crystal & symmetry & method & absorption of a small sphere in water (400 to 700 nm) [μm²/μm³] & absorption of a small sphere in water (700 to 1350 nm) [μm²/μm³] \\
\hline
LaNi2Rh3 & P6/mmm & r2SCAN & 13 & 3.3 \\
LaNi2Ge2 & P4/nmm & r2SCAN & 20 & 7.8 \\
Pd4Al3 & R-3 & r2SCAN & 36 & 3.2 \\
LaHfCu & P4/nmm & r2SCAN & 17 & 4.9 \\